Computed values

With r2SCAN meta-GGA, we obtain for the Σ29 (730)[001] symmetric tilt grain boundary in diamond-cubic Si (remark: from thin grains and few k-points, so it can be tenths of an eV off) a highest occupied level relative to the bulk valence band maximum of -0.11 eV and a lowest empty level relative to the bulk conduction band minimum of 0.11 eV.

With GGA-PBEsol, we obtain for the Σ11 (113)[1-10] symmetric tilt grain boundary in diamond-cubic C (remark: from thin grains and few k-points, so it can be tenths of an eV off) a highest occupied level relative to the bulk valence band maximum of -0.20 eV and a lowest empty level relative to the bulk conduction band minimum of -0.51 eV.

With r2SCAN meta-GGA, we obtain for the Σ3 (111)[1-10] symmetric tilt grain boundary in rock-salt MgO (remark: from thin grains and few k-points, so it can be tenths of an eV off) a highest occupied level relative to the bulk valence band maximum of 0.36 eV and a lowest empty level relative to the bulk conduction band minimum of 0.00 eV.

Calculations on the (-201) twin boundary in β-Ga2O3 with GGA-PBEsol (remark: from thin grains and few k-points, so it can be tenths of an eV off) yield a highest occupied level relative to the bulk valence band maximum of 0.09 eV and a lowest empty level relative to the bulk conduction band minimum of -0.02 eV.